La4Ni4Ge2AsP (space group Imm2, no. 44) by vdW-DF (remark: doubtful: it includes the strain energy of another functional's geometry) -> E_mix (ref. La2Ni2GeAs and La2Ni2GeP, both P-6m2) -1.524 meV per atom